Formula, Symmetry, System, Method, Remark, Result
tetragonal Cr8Al, I4/mmm, uniaxial strain ∥ [001]: +0.5%, PET-OMat-S (machine-learned potential), -, E_strain 0.280 meV atom⁻¹; uniaxial stress (tension positive) 1.510 GPa
tetragonal copper aluminum ditelluride, I-42d, uniaxial strain ∥ [100]: -0.8%, PET-OMat-S (machine-learned potential), -, E_strain 0.202 meV atom⁻¹; uniaxial stress (tension positive) -0.283 GPa
tetragonal VNbO5, P4/nmm, uniaxial strain ∥ [100]: -0.75%, PET-OMAD-S+D3(BJ) (machine-learned potential), -, E_strain 0.292 meV atom⁻¹; uniaxial stress (tension positive) -0.952 GPa
ZrSe3, P21/m, -0.8% uniaxial strain along [001], GFN1-xTB (tight binding), doubtful: it relaxed to a cell whose proportions differ from the given one's by over 8%, E_strain 0.203 meV atom⁻¹; uniaxial stress (tension positive) -0.385 GPa
HfZrS2Te2, -, "nanosheet, +1.5% in-plane uniaxial strain perpendicular to the shortest lattice vector", GGA-PBEsol, -, E_strain 1.639 meV atom⁻¹; uniaxial stress as force per unit width (positive for tension) 0.920 N/m
stannite Cu2HgSnS4, -, (001) in-plane biaxial strain of -1%, PBEsol+D3(BJ), -, E_strain 0.859 meV atom⁻¹; mean in-plane normal stress in the tension-positive convention -0.679 GPa
arsenic triselenide, -, "nanosheet, -1.2% in-plane biaxial strain", MACE-MPA-0 (machine-learned potential), -, E_strain 1.443 meV atom⁻¹; mean in-plane 2D stress (positive = tensile) -0.530 N/m
FeCoPI, -, "nanosheet, +2% in-plane biaxial strain", LDA, doubtful, E_strain 8.211 meV atom⁻¹; mean in-plane 2D stress (positive = tensile) 1.928 N/m
tetragonal Ba2IrO4, I4/mmm, (100) in-plane biaxial strain of +0.8%, PET-MAD-S 1.6 (machine-learned potential), -, E_strain 0.868 meV atom⁻¹; mean in-plane normal stress in the tension-positive convention 1.155 GPa
trigonal HgAsSb, P3m1, "+2% (0001) biaxial strain, out-of-plane dimension fixed", GGA-PBEsol, doubtful, E_strain 6.451 meV atom⁻¹
La2Pd4Al3Si, P-4m2, +0.8% biaxial strain in the (100) plane, HSE, -, E_strain 0.669 meV atom⁻¹; mean in-plane normal stress in the tension-positive convention 1.127 GPa
tetragonal YCu4Al2, I4/mmm, (001) in-plane biaxial strain of -1.2%, PET-MAD-S 1.6 (machine-learned potential), -, E_strain 3.790 meV atom⁻¹; mean in-plane normal stress in the tension-positive convention -3.508 GPa
Co3Pt2Cu, C2/m, -1.5% biaxial strain in the (001) plane, MACE-MPA-0 (machine-learned potential), -, E_strain 5.867 meV atom⁻¹; mean in-plane normal stress in the tension-positive convention -4.939 GPa
cubic NaAu3HfTe4, P-43m, (001) in-plane biaxial strain of +2.4%, PET-MAD-S 1.6+D3(BJ) (machine-learned potential), -, E_strain 5.466 meV atom⁻¹; mean in-plane normal stress in the tension-positive convention 1.161 GPa
Ta2Co, I4/mcm, "+2% biaxial strain in the (110) plane, other dimensions held", PET-MAD-S 1.6 (machine-learned potential), -, E_strain 16.12 meV atom⁻¹; mean in-plane normal stress in the tension-positive convention 8.033 GPa
monoclinic GeSi7, Cm, "+1.6% (010) biaxial strain, out-of-plane dimension fixed", r²SCAN, doubtful, E_strain 7.377 meV atom⁻¹